Computed values

Within AM05, Mg₂ZnO₃ [P4/nmm] (uniaxially strained by +3% along [100]) is found to have an energy relative to the unstrained structure of 6.719 meV atom⁻¹ and a σ (uniaxial, tension positive) of 7.153 GPa.